Simulation summary

At the DFT (PBEsol) level, Co3Cr in I4/mmm (+0.5% isotropic strain within the (001) plane) (remark: doubtful) shows an a of 3.464 angstrom, a unit cell dimension c of 6.851 angstrom, a D_calc of 9.242 g cm⁻³, an average nearest-neighbor distance of 2.436 angstrom, a smallest first-neighbour distance of chromium of 2.436 angstrom and a maximum first-shell Cr–neighbour separation r_max of 2.450 angstrom.

At the r²SCAN+D3(BJ) level, W3TaS7Te in P3m1 shows an a of 3.249 angstrom, a unit cell dimension c of 25.12 angstrom, a D_calc of 7.843 g cm⁻³ and an average nearest-neighbor distance of 2.449 angstrom.

At the r2SCAN meta-GGA level, AlIn7N4P4 in P3m1 shows an a of 3.811 angstrom, a unit cell dimension c of 25.06 angstrom, a D_calc of 5.324 g cm⁻³ and an average nearest-neighbor distance of 2.269 angstrom.

In the lab, HCl (β, Fm-3m) shows a density of 1.47 g/cm³ (107 K). At the HSE06+D3 level, HCl (hydrogen chloride) in Pnma shows an a of 5.300 angstrom, a unit cell dimension c of 5.119 angstrom, a D_calc of 1.460 g cm⁻³, an average nearest-neighbor distance of 1.292 angstrom, a smallest first-neighbour distance of chlorine of 1.292 angstrom and a maximum first-shell Cl–neighbour separation r_max of 1.292 angstrom.